Calculated properties

In experiments on ZnS (P63mc), the band gap is 3.85 eV (4H). At the HSE06@PBE level, 4H-ZnS (P63mc) shows a calculated band gap of 3.19 eV.
According to PBE, V₄TaC₅ (I4/mmm, no. 139) has a calculated band gap of 0.00 eV.